Computed values

1. ordered Ga0.5Al0.5As0.375Sb0.625 [P1, triclinic], zinc-for-gallium substitution (site 1 of 4), substituted fraction x = 1/8: revPBE+D3 (remark: doubtful: it includes the strain energy of another functional's geometry) substitutional energy 0.57 eV
2. Cu2O [Pn-3m], (111) surface, 4.9 Å film: PBEsol CBM depth below vacuum 4.44 eV [observed: Cu2O (cuprite, Pn-3m): electron affinity 3.1 eV (300 K, approximate)]
3. Ge2BiSbTe5(010) [Cm, monoclinic], 9.1-Å-thick slab: PBEsol average nearest-neighbour interatomic distance 2.824 Å, film thickness (nucleus to nucleus) 6.553 Å, minimum interatomic distance 2.704 Å
4. In2AlSb3(11-20) [P3m1, trigonal], 4.5-Å-thick slab: PBEsol CBM depth below vacuum 3.77 eV
5. L10 NiCu(110) [P4/mmm, tetragonal], 10.5-Å-thick slab: PBEsol E_vac − E_F 4.98 eV
6. AuBiTe4 [P2/m, monoclinic]: PBEsol volume per atom 29.9 A^3/atom
7. TaNbO5(010) [P21/m, monoclinic], 9.6-Å-thick slab: PBE CBM depth below vacuum 4.04 eV
8. ordered Sc0.75Al0.25N [C2/m, monoclinic], neutral nitrogen vacancy (next to 2 Al and 4 Sc), vs. pure elements, 48 atoms/cell: LDA (remark: doubtful: it includes the strain energy of another functional's geometry) formation energy E_f 4.19 eV